DFT results

When tetragonal Hg₃ZnTe₄ (P4̄m2) (biaxially strained by +2.4% in the (001) plane) is calculated with DFT (r2SCAN) (remark: without LO-TO splitting), the highest-frequency Γ mode without LO–TO splitting is 163 1/cm.